First-principles data

Calculations on SnZnO2 [P21/m] with PBEsol+D3(BJ) (remark: without LO-TO splitting) yield a highest phonon wavenumber at q = 0 (without LO–TO splitting) of 573 cm⁻¹.
With MACE-MPA-0 (machine-learned potential), we obtain for ordered Sn0.75Si0.25O2 [Immm] (+1.5% (001) biaxial strain) a V/N of 11.6 Å³ per atom.
Calculations on ordered Ta5Ge1.5Si1.5 [Fmm2] (uniaxially strained by +1.6% along [100]) with MACE-MPA-0 (machine-learned potential) yield a V/N of 16.3 Å³ per atom.
With DFT (PBEsol), we obtain for Si3GeN4SeO [P1] (+0.75% (100) biaxial strain) a strain energy per atom of 1.454 meV per atom and a direction-averaged in-plane stress σ_ip (positive for tension) of 2.366 GPa.
With GLLB-SC, we obtain for HfPtS2Se2 [P3m1] (uniaxially strained by +1% along [1-100]) (remark: doubtful: the result may have an error that comes from the set-up or the analysis) a CBM effective mass of 0.60 m₀.
With DFT (r2SCAN), we obtain for Co4B3 [C2/c] a V/N of 8.1 Å³ per atom.
Calculations on Sr2NbSnO6 [P4/mmm] with MACE-MPA-0 (machine-learned potential) yield a shear modulus (VRH average) of 70.49 GPa, an isotropic Young's modulus in the Voigt–Reuss–Hill (VRH) scheme of 179.2 GPa, an elastic modulus C11 of 260.7 GPa, an elastic modulus C12 of 61.09 GPa, an elastic modulus C13 of 66.97 GPa and an elastic modulus C33 of 262.1 GPa.
Calculations on MgGeN2 [R3m] (at 10 GPa) with PBEsol+D3(BJ) yield a V/N of 11.2 Å³ per atom.